DFT results

| crystal | space group | method | remark | formation enthalpy [eV/atom] | experiment |
|---|---|---|---|---|---|
| MgHgS2 | Cm | DFT (r2SCAN) | - | -0.9 | - |
| Sc₃MnAl₃Si₂ | P-62m | SevenNet-0 (machine-learned potential) | not the ground state | -0.6 | - |
| Fe₃Pt₂Ni₇ | P-4m2 | DFT (r2SCAN) | - | -0.2 | - |
| RbHgTlCl₆ | P312 | MACE-MPA-0 (machine-learned potential) | - | -1.1 | - |
| Ti₃MoPt | Cmcm | DFT (PBEsol) | - | -0.6 | - |
| KTi3O6 | P21/m | DFT (r2SCAN) | - | -3.1 | - |
| BaGaTaO5 | C2/c | r2SCAN+D3(BJ) | doubtful: it includes the strain energy of another functional's geometry | -2.9 | - |
| zinc(II) selenide (ZnSe) | R3m | DFT (r2SCAN) | - | -0.8 | ZnSe (α, F-43m): formation enthalpy -164.5 kJ/mol (298.15 K, vapour pressure) |
| MoPt₂Si₃ | Pmc2₁ | MACE-MPA-0 (machine-learned potential) | - | -0.6 | - |
| InGa3Al2N6 | Pmm2 | r2SCAN+D3(BJ) | doubtful: it includes the strain energy of another functional's geometry | -0.9 | - |
| CeAgGe | P6₃mc | DFT (PBEsol) | - | -0.5 | - |
| Hf₃Pt₂PdZnIn₂ | Amm2 | DFT (PBEsol) | - | -0.8 | - |
| LaYSi₂O₇ | C2 | DFT (PBEsol) | - | -3.3 | - |
| Sc₂NbB₆ | P6/mmm | SevenNet-0 (machine-learned potential) | - | -0.9 | - |
| Ba₆GaBi₂ | P-62m | hybrid DFT (HSE06) | doubtful: it includes the strain energy of another functional's geometry | -0.7 | - |
| Y₃Sc₂AlN₆ | Cm | hybrid DFT (HSE06) | - | -1.7 | - |
| BaCdAsF | P4/nmm | DFT (PBEsol) | - | -1.9 | - |
| Au₃Sn₂ | Fdd2 | OFR2 | doubtful: it includes the strain energy of another functional's geometry | -0.1 | - |
| Hf5RuRh4 | P4/mmm | hybrid DFT (HSE06) | doubtful: it includes the strain energy of another functional's geometry | -1.0 | - |
| Fe3Pt2Pd | P4/mmm | rev-vdW-DF2 | doubtful: it includes the strain energy of another functional's geometry | -0.1 | - |
| BaIr₂B₂ | I4/mmm | PET-OMat-S (machine-learned potential) | - | -0.5 | - |
| TiMo₅Al₂ | P-4m2 | DFT (r2SCAN) | - | -0.3 | - |
| LuCoH₃ | Cmcm | DFT (PBEsol) | - | -0.6 | - |
| PtNiCu₃ | Imm2 | MACE-MPA-0 (machine-learned potential) | - | 0.0 | - |